Calculated properties

ZnIr(CN)2 (space group Cmcm, no. 63) by DFT-r2SCAN => atomic volume 15.9 Å3/atom
LuMn5Bi6 (space group P-3m1, no. 164) by DFT-r2SCAN => atomic volume 25.3 Å3/atom
YHS (space group P6_3/mmc, no. 194) by DFT-PBE => atomic volume 15.2 Å3/atom
BaSr2Cu3P3 (space group P-62m, no. 189) by r²SCAN+rVV10 => atomic volume 21.4 Å3/atom
NaGd3N2F4 (space group P-3m1, no. 164) by DFT-PBE => atomic volume 14.9 Å3/atom
KAgZnTe2 (space group I-4m2, no. 119) by r²SCAN+rVV10 => atomic volume 28.6 Å3/atom
SbXeBr3 (space group I2_13, no. 199) by r²SCAN+rVV10 => atomic volume 39.7 Å3/atom
LiNiFeO3 (space group Pm, no. 6) by r²SCAN+U => atomic volume 9.0 Å3/atom